DFT-r2SCAN predicts that a (11-20)-oriented Cd1 Cr1 I1 O6 surface in P312, #149 (t_film = 10.2 Å) (remark: not the ground state) has a net magnetization of 0.2 Bohr magnetons per atom. DFT-r2SCAN gives a (110)-oriented Hf1 In3 Sc2 surface in P4/mmm, #123 (t_film = 8.9 Å) a DOS near EF (about ±0.2 eV) of 0.863 states/eV per atom. DFT-HSE06 predicts that a substitutional chromium impurity at the iron site (CrFe) in Fe1 Pd3 in P6_3/mmc, #194 (1 of 6 replaced) (remark: doubtful: it includes the strain energy of another functional's geometry) has a substitution energy E_sub of 0.8 eV. DFT-PBEsol gives a neutral palladium vacancy (VPd) (site 1 of 5) in Nb1 Pd14 Sc1 in P4/mmm, #123 (32 atoms per supercell, pure elements as reference) an E_f of 1.6 eV. r2SCAN+rVV10 predicts that a (001)-oriented Mo2 O6 W1 surface in P4_2/mnm, #136 (t_film = 4.0 Å) has a surface energy γ of 1.8 J/m^2. HSE12s gives Cd substituting for Ti in 1T-TiSe2 in P-3m1 (1 in 9) a DOS near EF (about ±0.4 eV) of 0.231 states/eV per atom. v2-sregTM gives a (100)-oriented Ir2 La1 Mg4 surface in P4_2/mnm, #136 (t_film = 8.4 Å) a vacuum work function of 3.7 eV. DFT-r2SCAN predicts that Hg3 Sr1 in P6_3/mmc, #194 has a unit-cell edge length a of 7.014 Å and a lattice parameter c of 5.147 Å. Experimentally, it has a = 6.906, c = 5.106 Å (Ni3Sn type). DFT-r2SCAN gives IrRhZnAl in P-43m a ΔHf of -0.8 eV per atom. DFT-HSE06 gives V substituting for Mo in Ta2WMo in Fm-3m (1 in 8) a DOS near EF (about ±0.4 eV) of 0.693 states/eV per atom. DFT-HSE06 gives a (100)-oriented Co1 Ge1 surface in Pnma, #62 (t_film = 10.7 Å) (remark: doubtful: it includes the strain energy of another functional's geometry) a surface energy γ of 0.2 J/m^2. DFT-PBEsol predicts that a (110)-oriented Bi1 Ca1 surface in P4/mmm, #123 (t_film = 10.5 Å) has a surface energy γ of 0.5 J/m^2. r2SCAN+rVV10 gives Nb1 S3 Se1 W1 in P3m1, #156 a unit-cell edge length a of 3.286 Å and a lattice parameter c of 24.96 Å. DFT-PBEsol gives a substitutional tellurium impurity at the copper site (TeCu) in hexagonal beta-CuCNS (1 of 8 replaced) a mean separation between the doped site and its nearest neighbour (NN) of 2.136 Å and a per-atom volume change ΔV/V0 of 4.405 %. EV93 gives a neutral tellurium interstitial (Te_i) in Ru1 Te2 Zr6 in P31m, #157 (supercell of 27 atoms) a DOS near EF (about ±0.4 eV) of 0.729 states/eV per atom. r2SCAN+rVV10 gives Ir4 Ni1 Y5 in P4/mmm, #123 a DOS near EF (about ±0.2 eV) of 0.494 states/eV per atom. DFT-HSE06 gives a (001)-oriented H1 N1 Sr1 surface in Cmcm, #63 (t_film = 13.6 Å) a surface energy γ of 0.3 J/m^2. LDA+U gives TbAg2Si2 in I4/mmm a DOS near EF (about ±0.2 eV) of 0.213 states/eV per atom, a spin polarization P close to the Fermi level of 2.20 % and a highest spin magnetic moment among all atomic sites of 5.949 μ_B. BEEF-vdW predicts that a substitutional platinum impurity at the cobalt site (Pt_Co) in Co1 V3 in Pm-3n, #223 (1 of 8 replaced) has a DOS near EF (about ±0.4 eV) of 1.167 states/eV per atom. r2SCAN+SOC predicts that a substitutional tin impurity at the indium site (SnIn) in Au2 In1 Mg3 in Pmc2_1, #26 (1 of 4 replaced) has a DOS near EF (about ±0.4 eV) of 0.277 states/eV per atom. r2SCAN+rVV10 predicts that a substitutional copper impurity at the iron site (CuFe) (next to 8 Fe) in D03 Fe3Ga in Fm-3m, #225 (1 of 24 replaced) has a substitution energy E_sub of 0.5 eV. DFT-r2SCAN predicts that NaLi3H4Se4 in P2 has a static dielectric constant ε0 of 5. DFT-HSE06 predicts that a neutral scandium vacancy (VSc) (site 2 of 2) in S5 Sc6 in C2/m, #12 (33-atom supercell, S-rich conditions) (remark: doubtful: it includes the strain energy of another functional's geometry) has an E_f of -2.2 eV. r2SCAN+D3(BJ)-ATM predicts that a (110)-oriented Ga1 Rh1 Ti1 V1 surface in F-43m, #216 (t_film = 4.3 Å) has a vacuum work function of 4.3 eV. BEEF-vdW predicts that Tl substituting for Rb in RbUO3 in Pm-3m (1 in 7) has a total magnetic moment per cell of 6.999 μ_B and a highest spin magnetic moment among all atomic sites of 1.066 μ_B. HSE12 predicts that a (11-20)-oriented Co1 In2 Ni1 Sb2 surface in R3m, #160 (t_film = 8.7 Å) (remark: doubtful: it includes the strain energy of another functional's geometry) has a surface energy γ of 0.9 J/m^2. r2SCAN+SOC predicts that a substitutional tantalum impurity at the niobium site (TaNb) in Mo1 Nb1 W4 in Amm2, #38 (1 of 6 replaced) has a DOS near EF (about ±0.4 eV) of 0.390 states/eV per atom. DFT-PBEsol predicts that a neutral titanium vacancy (VTi) (6-fold site) in Al6 Ti7 in R-3m, #166 (supercell of 52 atoms) has a DOS near EF (about ±0.4 eV) of 0.847 states/eV per atom. DFT (LDA) predicts that a (010)-oriented Ba1 Mg5 Pt2 surface in Immm, #71 (t_film = 4.1 Å) has a vacuum work function of 3.3 eV. DFT-r2SCAN predicts that Cu1 Pd5 Se8 in I-4m2, #119 has a DOS near EF (about ±0.4 eV) of 0.468 states/eV per atom. DFT-HSE06 predicts that a substitutional germanium impurity at the carbon site (Ge_C) (site 2 of 6) in C6 Ta3 Ti1 V2 in P3m1, #156 (1 of 24 replaced) (remark: doubtful: the cells may differ in a second way, such as a distortion that only some of them made, so their differences needn't come from the stated change) has a substitution energy E_sub of 4.2 eV. DFT-HSE06 gives Al1 In2 Te4 in I-42m, #121 a DOS near EF (about ±0.4 eV) of 0.295 states/eV per atom.